Computed values

* Ti6AlSb2 (P-62m): SevenNet-l3i5 (machine-learned potential) (remark: doubtful: it relaxed to a cell whose proportions differ from the given one's by over 8%) lowest optical phonon at the zone centre (negative if imaginary) 73.16 cm⁻¹
* tetragonal MgRbH₂F (No. 123), uniaxial strain ε = +1.5% along [110]: r²SCAN mean transverse strain -0.171 %
* Tl3In2Cl2Br3 (Cm): HSE (remark: doubtful: it includes the strain energy of another functional's geometry) energy of mixing from Tl5Cl2Br3 and In5Cl2Br3 in the C2/m structure -0.149 meV/atom
* rhombohedral Mg₂AsH (No. 166): vdW-DF (remark: without LO-TO splitting) top optical phonon 1631 cm⁻¹
* CaAuAlSi2 (I-4m2): AM05 energy of formation -0.4 eV per atom
* orthorhombic AlGa₃AsSb₃ (No. 25): r²SCAN energy of formation -0.3 eV per atom
* trigonal GaAgPH (No. 156): r²SCAN energy of formation 0.1 eV per atom
* tetragonal YBaSe₂F (No. 123), -2% equibiaxial strain in (001): GGA-PBEsol static permittivity 29
* tetragonal Cr₂LaSi₂C (No. 123), uniaxial strain ε = +0.5% along [001]: HSE density of states within about 0.2 eV of the Fermi level 0.299 states/eV per atom, energy relative to the unstrained cell 0.310 meV/atom, uniaxial stress, positive in tension 1.455 GPa
* Hf2Zr8CuAu (I4/mmm): SevenNet-0 (machine-learned potential) bulk modulus 101 GPa
* orthorhombic CuKS (No. 63): GGA-PBEsol highest zone-centre vibration of the computed cell 324.4 cm⁻¹
* rhombohedral gallium(II) sulfide (GaS) (No. 166): HSE06+D3(BJ) (remark: doubtful: it includes the strain energy of another functional's geometry) energy relative to the R3m structure 6.22 meV/atom